Calculated properties

Formula & Symmetry & Case & Method & Remark & Hole mass (harmonic mean over directions) [m_e] \\
\hline
barium titanium oxide & I4/m, tetragonal & - & DFT-PBEsol & - & 2.159 \\
zinc metagermanate ilmenite & - & [1-100], [0001] shear strain component = +3% & DFT-HSE06 & doubtful & 2.500 \\
KBa$_2$O$_6$I & Fm-3m, cubic & - & DFT-r2SCAN & doubtful & 2.284 \\
Lu2Si2O7 & C2/m & at 3 GPa & DFT (LDA) & - & 2.546 \\